Computed values

r²SCAN+rVV10 run on CH4 adsorbed on α-quartz SiO2(10-10) with 7.6 vicinal silanols per nm², coverage 0.76 per nm², intact finished: shortest nonbonded C···H distance between adsorbate C and surface H = 2.86 angstrom, largest change in C-H bond length on adsorption = 0.001 angstrom